First-principles data

PBEsol run on Mg2CuGaSe4 [I-4], under an applied pressure of 6 GPa finished: median energy of the optical transitions = 5.402 eV
HSE06+BSE run on Ba2CdSe2F2 [P-4m2], +1.2% shear, axes [100] and [001] finished: median energy of the optical transitions = 6.057 eV
v2-sregTM run on aluminum tetraoxycarbide [Cmc21] finished: median energy of the optical transitions = 9.107 eV
PBEsol run on CoGaO3 [P63/mmc] finished: median energy of the optical transitions = 3.310 eV
PBEsol run on VCoNiSi3 [R3m] finished: median energy of the optical transitions = 2.291 eV
BEEF-vdW run on Ag3GeF7 [R3m], using the Ag3TiF7 cell parameters finished: median energy of the optical transitions = 8.962 eV
DSH run on Na2TeF6 [P-31c] finished: median energy of the optical transitions = 12.76 eV
PBEsol run on LaCu2BiO2Te2 [Cmm2] finished: median energy of the optical transitions = 3.173 eV